Crystal; System; Functional; Result
gaseous Mo(NtBu)Me⁻; triplet, anion of: (tert-butylimido)(methyl)molybdenum; ωB97X-D3(BJ); zero-point vibrational energy 4.332 eV
gaseous Co(CO)(NO)(SMe2)⁻; doublet, anion of: carbonyl(dimethyl sulfide)(nitrosyl)cobalt; ωB97X-D3(BJ); zero-point vibrational energy 2.493 eV
gaseous CH3CCl3⁻; doublet, in loosely held pieces, anion of: 1,1,1-trichloroethane; ωB97X-D3(BJ); "zero-point vibrational energy 1.211 eV; smallest harmonic wavenumber 26 cm^-1; highest harmonic frequency 3142 cm^-1"
gaseous Ir(NH2)2⁻; singlet, anion of: diamidoiridium; ωB97X-D3(BJ); "zero-point vibrational energy 1.360 eV; highest harmonic frequency 3578 cm^-1"